First-principles data

compound  space group  functional  lowest ω_opt(Γ) (< 0 if imaginary) [cm⁻¹]
AgRbCl2  P4/nmm  DFT (r2SCAN)  28.95